Calculated properties

| Compound | Space group | System | Functional | Remark | Result |
|---|---|---|---|---|---|
| ZrFeNi3Pd | R3m | - | r2SCAN-L | - | density of states N(E) averaged over approximately EF ± 0.4 eV 0.884 states/eV per atom; spin polarisation of the electronic states near the Fermi level -51.19 %; maximum atom-resolved spin moment 2.919 μ_B |
| Ru3NiCu3 | Fmm2 | - | SevenNet-0 (machine-learned potential) | - | mean atomic volume 12.9 Å³/atom |
| BaSnBi2 | - | (001) film, about 9 Å thick (on the ordered crystal's own axes), with As for the outermost Bi | r²SCAN | doubtful: the cells may differ in a second way, such as a distortion that only some of them made, so their differences needn't come from the stated change | vacuum work function 3.87 eV |
| Ge2Sn4S4TeSe | Cm | - | PET-MAD-S 1.6 (machine-learned potential) | - | mean atomic volume 26.2 Å³/atom |
| AuInTe2 | Pccm | sheet, 4 layers | HISS | - | electron affinity 4.34 eV |
| SrRh4Ga6 | P-6m2 | neutral gallium-site vacancy (5-fold site), 33-atom cell, μi = μi(pure element) | MACE-MPA-0 (machine-learned potential) | - | E_f 2.08 eV |
| CaCuZnAl | R3m | (11-20) surface, 6.4 Å film | GGA-PBEsol | - | surface energy per unit area 1.15 J m-2 |
| Sr2Ni2Sn2N | C2/m | (010) facet, t_film = 8.3 Å | HSE06 | - | vacuum work function 3.79 eV |
| Ti3Pt3Ge2Si | Imm2 | (100) facet, t_film = 4.2 Å | WC | - | electron affinity 3.96 eV |
| GaAlNP | Pmn2_1 | manganese on the aluminum site, with 12.5% manganese | GGA-PBEsol | - | computed electronic gap between occupied and empty levels 0.000 eV |
| UV2O6 | C2/m | - | mTASK | - | maximum atom-resolved spin moment 1.548 μ_B |
| Zr5Ti2N7 | I4/mmm | niobium on the titanium site, with 10% niobium | r²SCAN | - | density of states N(E) averaged over approximately EF ± 0.4 eV 0.389 states/eV per atom |
| ordered CdSn0.5Ge0.5P2 | I-4 | (100) facet, t_film = 14.5 Å | HSE06 | - | electron affinity 3.81 eV |
| Ca2LaSbO6 | P2_1/c | - | r²SCAN | - | mean atomic volume 14.0 Å³/atom |
| IrAgCu6 | P4/mmm | Cd substituting for Ag, 1 in 4 | r2SCAN+SOC | - | substitutional energy -0.20 eV |
| YWN3 | Cmcm | neutral nitrogen-site vacancy (4-fold site), 30 atoms/cell | r²SCAN | - | mean outward relaxation of the nearest neighbours around the defect 0.122 Å; largest displacement magnitude among host-lattice atoms 0.187 Å |